crystal, symmetry, functional, result
Al₂SnTi₃, No. 65, r2SCAN meta-GGA, "plasma frequency 3.45 eV; RMS Fermi velocity 3.81 ×10⁵ m/s; interconnect figure of merit ρλ 17.0 ×10⁻¹⁶ Ω m²; minimum unscreened plasma frequency 2.70 eV; ω_p,max 3.88 eV; resistivity scaling figure of merit ρλ for the best axis 13.4 ×10⁻¹⁶ Ω m²"
Y2NiSi3, Fmmm, r2SCAN meta-GGA, "plasma frequency 3.39 eV; RMS Fermi velocity 4.37 ×10⁵ m/s; interconnect figure of merit ρλ 19.4 ×10⁻¹⁶ Ω m²; minimum unscreened plasma frequency 3.20 eV; ω_p,max 3.65 eV; resistivity scaling figure of merit ρλ for the best axis 16.6 ×10⁻¹⁶ Ω m²"
Au₆CaCu₆, No. 71, r2SCAN meta-GGA, "plasma frequency 5.67 eV; RMS Fermi velocity 8.19 ×10⁵ m/s; interconnect figure of merit ρλ 13.4 ×10⁻¹⁶ Ω m²; minimum unscreened plasma frequency 5.30 eV; ω_p,max 5.95 eV; resistivity scaling figure of merit ρλ for the best axis 12.5 ×10⁻¹⁶ Ω m²"
AlCLa₃, No. 221, r2SCAN meta-GGA, plasma frequency 2.23 eV; RMS Fermi velocity 3.03 ×10⁵ m/s; interconnect figure of merit ρλ 32.5 ×10⁻¹⁶ Ω m²
C₂HfZr₂, No. 15, r2SCAN meta-GGA, "plasma frequency 3.64 eV; RMS Fermi velocity 4.06 ×10⁵ m/s; interconnect figure of merit ρλ 16.8 ×10⁻¹⁶ Ω m²; minimum unscreened plasma frequency 2.80 eV; ω_p,max 4.14 eV; resistivity scaling figure of merit ρλ for the best axis 14.3 ×10⁻¹⁶ Ω m²"
Y2Ti2Ge2N, I4/mmm, r2SCAN meta-GGA, "plasma frequency 2.75 eV; RMS Fermi velocity 3.13 ×10⁵ m/s; interconnect figure of merit ρλ 21.5 ×10⁻¹⁶ Ω m²; minimum unscreened plasma frequency 2.38 eV; ω_p,max 2.92 eV; resistivity scaling figure of merit ρλ for the best axis 18.6 ×10⁻¹⁶ Ω m²"
AsCeNiO, No. 129, r2SCAN meta-GGA, "plasma frequency 2.30 eV; RMS Fermi velocity 1.93 ×10⁵ m/s; interconnect figure of merit ρλ 20.0 ×10⁻¹⁶ Ω m²; minimum unscreened plasma frequency 0.92 eV; ω_p,max 2.74 eV; resistivity scaling figure of merit ρλ for the best axis 14.6 ×10⁻¹⁶ Ω m²"
Cu₂HfIn, No. 225, r2SCAN meta-GGA, plasma frequency 5.65 eV; RMS Fermi velocity 8.12 ×10⁵ m/s; interconnect figure of merit ρλ 12.5 ×10⁻¹⁶ Ω m²
H₄HfV₂, No. 88, r2SCAN meta-GGA, "plasma frequency 3.13 eV; RMS Fermi velocity 2.64 ×10⁵ m/s; interconnect figure of merit ρλ 14.4 ×10⁻¹⁶ Ω m²; minimum unscreened plasma frequency 2.83 eV; ω_p,max 3.27 eV; resistivity scaling figure of merit ρλ for the best axis 13.1 ×10⁻¹⁶ Ω m²"
As₂PSn₃, No. 139, r2SCAN meta-GGA, "plasma frequency 8.56 eV; RMS Fermi velocity 14.3 ×10⁵ m/s; interconnect figure of merit ρλ 9.72 ×10⁻¹⁶ Ω m²; minimum unscreened plasma frequency 8.40 eV; ω_p,max 8.63 eV; resistivity scaling figure of merit ρλ for the best axis 9.46 ×10⁻¹⁶ Ω m²"
HfPt5Al, P4/mmm, r2SCAN meta-GGA, "plasma frequency 4.33 eV; RMS Fermi velocity 6.49 ×10⁵ m/s; interconnect figure of merit ρλ 19.0 ×10⁻¹⁶ Ω m²; minimum unscreened plasma frequency 3.00 eV; ω_p,max 4.86 eV; resistivity scaling figure of merit ρλ for the best axis 15.3 ×10⁻¹⁶ Ω m²"
GaLaRh, No. 62, r2SCAN meta-GGA, "plasma frequency 2.70 eV; RMS Fermi velocity 3.40 ×10⁵ m/s; interconnect figure of merit ρλ 24.2 ×10⁻¹⁶ Ω m²; minimum unscreened plasma frequency 2.49 eV; ω_p,max 3.03 eV; resistivity scaling figure of merit ρλ for the best axis 20.0 ×10⁻¹⁶ Ω m²"
FeNi6Rh2, C2/m, r2SCAN meta-GGA, "plasma frequency 4.75 eV; RMS Fermi velocity 3.38 ×10⁵ m/s; interconnect figure of merit ρλ 9.89 ×10⁻¹⁶ Ω m²; minimum unscreened plasma frequency 4.41 eV; ω_p,max 4.93 eV; resistivity scaling figure of merit ρλ for the best axis 9.54 ×10⁻¹⁶ Ω m²"
Pu₃Rb₄SnTe₈, No. 166, r²SCAN+rVV10, "plasma frequency 0.56 eV; RMS Fermi velocity 0.77 ×10⁵ m/s; interconnect figure of merit ρλ 134 ×10⁻¹⁶ Ω m²; minimum unscreened plasma frequency 0.07 eV; ω_p,max 0.68 eV; resistivity scaling figure of merit ρλ for the best axis 90.2 ×10⁻¹⁶ Ω m²"
In3Ga2Sn3, Immm, r2SCAN meta-GGA, "plasma frequency 8.51 eV; RMS Fermi velocity 12.1 ×10⁵ m/s; interconnect figure of merit ρλ 8.90 ×10⁻¹⁶ Ω m²; minimum unscreened plasma frequency 8.17 eV; ω_p,max 8.89 eV; resistivity scaling figure of merit ρλ for the best axis 8.13 ×10⁻¹⁶ Ω m²"
Ta₃W, No. 223, r2SCAN meta-GGA, plasma frequency 3.53 eV; RMS Fermi velocity 2.60 ×10⁵ m/s; interconnect figure of merit ρλ 11.7 ×10⁻¹⁶ Ω m²